{"compound": "rhombohedral PdSiF6", "space_group": "R-3, no. 148", "method": "r2SCAN", "average vibrational frequency of the palladium atoms [cm^-1]": 158, "average vibrational frequency of the silicon atoms [cm^-1]": 555, "average vibrational frequency of the fluorine atoms [cm^-1]": 364}
{"compound": "orthorhombic barium palladium fluoride (Ba2PdF6)", "space_group": "Cmce, no. 64", "method": "r2SCAN", "average vibrational frequency of the barium atoms [cm^-1]": 105, "average vibrational frequency of the palladium atoms [cm^-1]": 185, "average vibrational frequency of the fluorine atoms [cm^-1]": 253}
{"compound": "orthorhombic SiP2", "space_group": "Pnma, no. 62", "method": "r2SCAN+rVV10", "average vibrational frequency of the silicon atoms [cm^-1]": 358, "average vibrational frequency of the phosphorus atoms [cm^-1]": 294}
{"compound": "orthorhombic rubidium lithium vanadium sulfide (Rb2LiVS4)", "space_group": "Fddd, no. 70", "method": "r2SCAN+rVV10", "average vibrational frequency of the rubidium atoms [cm^-1]": 68, "average vibrational frequency of the lithium atoms [cm^-1]": 365, "average vibrational frequency of the vanadium atoms [cm^-1]": 320, "average vibrational frequency of the sulfur atoms [cm^-1]": 217}
{"compound": "rhombohedral iridium sulfide (Ir3S8)", "space_group": "R-3, no. 148", "method": "r2SCAN", "average phonon frequency ⟨ω⟩ [cm^-1]": 274, "Debye temperature from the mean phonon frequency [K]": 525, "largest phonon band gap [cm^-1]": 19, "zero-point vibrational energy (ZPVE) [meV/atom]": 50.9, "heat capacity per unit mass at constant volume and 298 K [J/(g K)]": 0.281}
{"compound": "tetragonal calcium silver vanadium oxide (CaAg2V4O12)", "space_group": "P4/nbm, no. 125", "method": "r2SCAN", "average vibrational frequency of the silver atoms [cm^-1]": 87, "average vibrational frequency of the calcium atoms [cm^-1]": 195, "average vibrational frequency of the vanadium atoms [cm^-1]": 395, "average vibrational frequency of the oxygen atoms [cm^-1]": 422}
{"compound": "Ca2HfS4", "space_group": "Cmmm", "method": "r2SCAN", "average vibrational frequency of the calcium atoms [cm^-1]": 188, "average vibrational frequency of the hafnium atoms [cm^-1]": 107, "average vibrational frequency of the sulfur atoms [cm^-1]": 239}
{"compound": "tetragonal strontium calcium bismuth oxide (Sr2Ca2Bi2O)", "space_group": "I4/mmm, no. 139", "method": "r2SCAN+rVV10", "average vibrational frequency of the strontium atoms [cm^-1]": 105, "average vibrational frequency of the calcium atoms [cm^-1]": 187, "average vibrational frequency of the bismuth atoms [cm^-1]": 76, "average vibrational frequency of the oxygen atoms [cm^-1]": 277}
{"compound": "orthorhombic barium magnesium sulfide (Ba2MgS3)", "space_group": "Pnma, no. 62", "method": "r2SCAN+rVV10", "average vibrational frequency of the barium atoms [cm^-1]": 91, "average vibrational frequency of the magnesium atoms [cm^-1]": 265, "average vibrational frequency of the sulfur atoms [cm^-1]": 203}
{"compound": "tetragonal PrCr2Si2C", "space_group": "P4/mmm, no. 123", "method": "r2SCAN", "average vibrational frequency of the praseodymium atoms [cm^-1]": 129, "average vibrational frequency of the chromium atoms [cm^-1]": 243, "average vibrational frequency of the silicon atoms [cm^-1]": 287, "average vibrational frequency of the carbon atoms [cm^-1]": 516}
{"compound": "trigonal magnesium zinc oxide (Mg2ZnO3)", "space_group": "P-3m1, no. 164", "method": "r2SCAN", "average vibrational frequency of the magnesium atoms [cm^-1]": 345, "average vibrational frequency of the zinc atoms [cm^-1]": 179, "average vibrational frequency of the oxygen atoms [cm^-1]": 425}
{"compound": "tetragonal Cd2SnSiAs4", "space_group": "I-4, no. 82", "method": "r2SCAN+rVV10", "average vibrational frequency of the cadmium atoms [cm^-1]": 100, "average vibrational frequency of the tin atoms [cm^-1]": 135, "average vibrational frequency of the silicon atoms [cm^-1]": 331, "average vibrational frequency of the arsenic atoms [cm^-1]": 172}
{"compound": "CrMoSe2S2", "space_group": "P-6m2", "method": "r2SCAN+rVV10", "average phonon frequency ⟨ω⟩ [cm^-1]": 242, "Debye temperature from the mean phonon frequency [K]": 465, "largest phonon band gap [cm^-1]": 46, "zero-point vibrational energy (ZPVE) [meV/atom]": 45.1, "heat capacity per unit mass at constant volume and 298 K [J/(g K)]": 0.356}
{"compound": "tetragonal SbBO4", "space_group": "I41/amd, no. 141", "method": "r2SCAN", "average vibrational frequency of the antimony atoms [cm^-1]": 231, "average vibrational frequency of the boron atoms [cm^-1]": 785, "average vibrational frequency of the oxygen atoms [cm^-1]": 548}
{"compound": "monoclinic FeSbO2F2", "space_group": "C2/c, no. 15", "method": "r2SCAN+U", "average vibrational frequency of the iron atoms [cm^-1]": 263, "average vibrational frequency of the antimony atoms [cm^-1]": 161, "average vibrational frequency of the oxygen atoms [cm^-1]": 427, "average vibrational frequency of the fluorine atoms [cm^-1]": 284}
{"compound": "tetragonal zinc beryllium telluride (Zn3BeTe4)", "space_group": "I-42m, no. 121", "method": "r2SCAN+rVV10", "average vibrational frequency of the zinc atoms [cm^-1]": 143, "average vibrational frequency of the beryllium atoms [cm^-1]": 417, "average vibrational frequency of the tellurium atoms [cm^-1]": 118}
{"compound": "LiVO2", "space_group": "C2/m", "method": "r2SCAN+U", "average vibrational frequency of the lithium atoms [cm^-1]": 333, "average vibrational frequency of the vanadium atoms [cm^-1]": 292, "average vibrational frequency of the oxygen atoms [cm^-1]": 436}
{"compound": "monoclinic magnesium nickel oxide (Mg4NiO5)", "space_group": "C2/m, no. 12", "method": "r2SCAN+U", "average vibrational frequency of the magnesium atoms [cm^-1]": 351, "average vibrational frequency of the nickel atoms [cm^-1]": 230, "average vibrational frequency of the oxygen atoms [cm^-1]": 447}
{"compound": "tetragonal AgIn3As2S2", "space_group": "P-4m2, no. 115", "method": "r2SCAN+rVV10", "average vibrational frequency of the silver atoms [cm^-1]": 67, "average vibrational frequency of the indium atoms [cm^-1]": 121, "average vibrational frequency of the arsenic atoms [cm^-1]": 179, "average vibrational frequency of the sulfur atoms [cm^-1]": 237}
{"compound": "rhombohedral sodium yttrium sulfide (NaYS2)", "space_group": "R-3m, no. 166", "method": "r2SCAN", "average vibrational frequency of the sodium atoms [cm^-1]": 150, "average vibrational frequency of the yttrium atoms [cm^-1]": 150, "average vibrational frequency of the sulfur atoms [cm^-1]": 224}
{"compound": "Tb6OsI10", "space_group": "P-1", "method": "r2SCAN+rVV10", "average phonon frequency ⟨ω⟩ [cm^-1]": 89, "Debye temperature from the mean phonon frequency [K]": 172, "largest phonon band gap [cm^-1]": 8, "zero-point vibrational energy (ZPVE) [meV/atom]": 16.6, "heat capacity per unit mass at constant volume and 298 K [J/(g K)]": 0.173}
{"compound": "cubic scandium rhodium germanide (Sc4Rh7Ge6)", "space_group": "Im-3m, no. 229", "method": "r2SCAN", "average vibrational frequency of the scandium atoms [cm^-1]": 177, "average vibrational frequency of the rhodium atoms [cm^-1]": 168, "average vibrational frequency of the germanium atoms [cm^-1]": 191}
{"compound": "monoclinic potassium lanthanum bismuth telluride (K2LaBiTe4)", "space_group": "P2/m, no. 10", "method": "r2SCAN+rVV10", "average vibrational frequency of the potassium atoms [cm^-1]": 109, "average vibrational frequency of the lanthanum atoms [cm^-1]": 99, "average vibrational frequency of the bismuth atoms [cm^-1]": 64, "average vibrational frequency of the tellurium atoms [cm^-1]": 87}
{"compound": "beta-Ca3Al2N4", "method": "r2SCAN", "average vibrational frequency of the calcium atoms [cm^-1]": 216, "average vibrational frequency of the aluminum atoms [cm^-1]": 430, "average vibrational frequency of the nitrogen atoms [cm^-1]": 477}
{"compound": "monoclinic manganese platinum selenide (Mn2PtSe6)", "space_group": "C2/m, no. 12", "method": "r2SCAN+rVV10", "average vibrational frequency of the manganese atoms [cm^-1]": 217, "average vibrational frequency of the platinum atoms [cm^-1]": 142, "average vibrational frequency of the selenium atoms [cm^-1]": 154}
{"compound": "tetragonal MnOF", "space_group": "P41212, no. 92", "method": "r2SCAN+U", "average phonon frequency ⟨ω⟩ [cm^-1]": 336, "Debye temperature from the mean phonon frequency [K]": 645, "largest phonon band gap [cm^-1]": 19, "zero-point vibrational energy (ZPVE) [meV/atom]": 62.6, "heat capacity per unit mass at constant volume and 298 K [J/(g K)]": 0.658}
{"compound": "Na2TeO3", "space_group": "P21/c", "method": "r2SCAN", "average vibrational frequency of the sodium atoms [cm^-1]": 184, "average vibrational frequency of the tellurium atoms [cm^-1]": 181, "average vibrational frequency of the oxygen atoms [cm^-1]": 385}
{"compound": "rhombohedral Ca2PI", "space_group": "R-3m, no. 166", "method": "r2SCAN+rVV10", "average vibrational frequency of the calcium atoms [cm^-1]": 171, "average vibrational frequency of the phosphorus atoms [cm^-1]": 234, "average vibrational frequency of the iodine atoms [cm^-1]": 70}
{"compound": "rhombohedral magnesium manganese hafnium oxide (Mg2MnHfO6)", "space_group": "R3, no. 146", "method": "r2SCAN+U", "average vibrational frequency of the magnesium atoms [cm^-1]": 330, "average vibrational frequency of the manganese atoms [cm^-1]": 342, "average vibrational frequency of the hafnium atoms [cm^-1]": 159, "average vibrational frequency of the oxygen atoms [cm^-1]": 457}
{"compound": "LiNb3O8", "space_group": "C2/c", "method": "r2SCAN", "average vibrational frequency of the lithium atoms [cm^-1]": 266, "average vibrational frequency of the niobium atoms [cm^-1]": 244, "average vibrational frequency of the oxygen atoms [cm^-1]": 440}
{"compound": "half-Heusler MgCuSn", "method": "r2SCAN", "average vibrational frequency of the magnesium atoms [cm^-1]": 212, "average vibrational frequency of the copper atoms [cm^-1]": 150, "average vibrational frequency of the tin atoms [cm^-1]": 113}
{"compound": "Ca2ScTaO6", "space_group": "P21/c", "method": "r2SCAN", "average vibrational frequency of the calcium atoms [cm^-1]": 209, "average vibrational frequency of the scandium atoms [cm^-1]": 295, "average vibrational frequency of the tantalum atoms [cm^-1]": 179, "average vibrational frequency of the oxygen atoms [cm^-1]": 418}